Simulation summary

1. tetragonal YZr$_{4}$N$_{4}$ (space group I4/m): DFT (r2SCAN) r2SCAN full-QHA average linear CTE at room temperature 6.7 ppm/K, degree of cancellation of the positive thermal expansivity contribution by negative-γ phonon modes at room temperature (r2SCAN meta-GGA) 0.00 %
2. monoclinic Y$_{5}$Mo$_{2}$O$_{12}$ (space group C2/m): DFT (r2SCAN) r2SCAN full-QHA average linear CTE at room temperature 7.2 ppm/K, degree of cancellation of the positive thermal expansivity contribution by negative-γ phonon modes at room temperature (r2SCAN meta-GGA) 1 %
3. hexagonal Ta$_{2}$MnFe$_{3}$ (space group P6$_{3}$/mmc): DFT (r2SCAN) r2SCAN full-QHA average linear CTE at room temperature 7.4 ppm/K, degree of cancellation of the positive thermal expansivity contribution by negative-γ phonon modes at room temperature (r2SCAN meta-GGA) 0.00 %
4. Ba3Cr2MoO9 (space group P63/mmc): DFT (r2SCAN) r2SCAN full-QHA average linear CTE at room temperature 10.3 ppm/K, degree of cancellation of the positive thermal expansivity contribution by negative-γ phonon modes at room temperature (r2SCAN meta-GGA) 0.00 %
5. orthorhombic LiAg$_{3}$O$_{2}$ (space group Ibam): DFT (r2SCAN) r2SCAN full-QHA average linear CTE at room temperature 15.2 ppm/K, degree of cancellation of the positive thermal expansivity contribution by negative-γ phonon modes at room temperature (r2SCAN meta-GGA) 1 %
6. Al2Te2Se (space group Imm2): r2SCAN+rVV10 r2SCAN full-QHA average linear CTE at room temperature 9.1 ppm/K, degree of cancellation of the positive thermal expansivity contribution by negative-γ phonon modes at room temperature (r2SCAN meta-GGA) 0.00 %
7. cubic Co$_{6}$Sn$_{2}$B (space group Fm$\bar{3}$m): DFT (r2SCAN) r2SCAN full-QHA average linear CTE at room temperature 18.2 ppm/K, degree of cancellation of the positive thermal expansivity contribution by negative-γ phonon modes at room temperature (r2SCAN meta-GGA) 0.00 %
8. α-elemental iron: DFT (r2SCAN) r2SCAN full-QHA average linear CTE at room temperature 12.6 ppm/K, degree of cancellation of the positive thermal expansivity contribution by negative-γ phonon modes at room temperature (r2SCAN meta-GGA) 0.00 % [expt.: linear thermal expansion coefficient = 12.1 10⁻⁶/K (pure)]
9. Hg3Ga2S6 (space group R3): r2SCAN+rVV10 r2SCAN full-QHA average linear CTE at room temperature 8.5 ppm/K, degree of cancellation of the positive thermal expansivity contribution by negative-γ phonon modes at room temperature (r2SCAN meta-GGA) 19 %